Simulation summary

- acetylacetone (enol) adsorbed on α-cristobalite SiO2(101) with 4.9 Si-CH3 per nm², coverage 0.61 per nm², reacted: C6H11O2 (with CH3 from the surface, on Si), 1 O-H bond opened and 1 O-H bond formed: ωB97M-V//r²SCAN+rVV10 (remark: not checked against measurements; other products may be lower) reactive adsorption energy from the gas (negative if exothermic) -1.08 eV
- HF adsorbed on the hydroxylated (1-102) surface of α-Al2O3 carrying 4.1 terminal and 4.1 bridging OH per nm², coverage 0.82 per nm², reacted: split into F (on Al) and H (on O), 1 F-H bond opened: ωB97M-V//r²SCAN+rVV10 (remark: not checked against measurements) reactive adsorption energy from the gas (negative if exothermic) -2.54 eV